r²SCAN+SOC gives a neutral C self-interstitial in Hf₂Ta₃NbC₆ (P1̄, no. 2) (pure-element reservoirs, 24-atom supercell) a formation energy of 5.42 eV.
GW (G₀W₀@r²SCAN) predicts that a Sr₅Se₄Te(100) slab (I4/m, no. 87) (slab thickness = 9.9 Å) has a computed smallest direct gap of 4.168 eV.